Calculated properties

Pb2InTe2Br in P21/m | r2SCAN+rVV10 | E_f: -0.54 eV atom⁻¹
NiPd5 in P4/mmm | r2SCAN | E_f: -0.01 eV atom⁻¹
Ti3Sn2W2O16 in Aea2 | r2SCAN+rVV10 | E_f: -2.60 eV atom⁻¹
Zr4Ga3Si4 in Cmcm | r2SCAN | E_f: -0.68 eV atom⁻¹
Ga7TcSi8O28 in P1 | r2SCAN | E_f: -2.49 eV atom⁻¹
Y2Zr4C3N3 in P3m1 | r2SCAN | E_f: -1.44 eV atom⁻¹
AgGeTeO6 in C2 | r2SCAN | E_f: -1.08 eV atom⁻¹
Cr3Ge2O7Cl3 in R3m | r2SCAN+U+rVV10 | E_f: -1.84 eV atom⁻¹
Th5Pt2In4 in Pbam | r2SCAN | E_f: -0.75 eV atom⁻¹
Sc2CF in I41/amd | r2SCAN | E_f: -1.80 eV atom⁻¹
ordered Mg0.5Zn0.5O in R-3m | HSE06 | E_f: -2.11 eV atom⁻¹
ThGa3 in P63/mmc | r2SCAN | E_f: -0.56 eV atom⁻¹